DFT results

formula  space group  case  method  remark  result
aluminium phosphide  No. 136  +3% isotropic strain within the (100) plane  r2SCAN+D3(BJ)-ATM  without LO-TO splitting  highest optical phonon frequency at Γ 446 cm^-1
Zr₂PtNiGe₂  No. 115  -  N12-SX  -  calculated electronic band gap 0.61 eV